DFT results

Within PBEsol, tantalum vanadium oxide (TaVO5) in P2/m is found to have a shortest distance from V to its first shell of neighbours of 1.711 Å and a longest distance from V to its first shell of neighbours of 2.207 Å.
PdNi3GeSi3 in Pm was studied in r2SCAN, where its volume equals 13.0 Å³ per atom.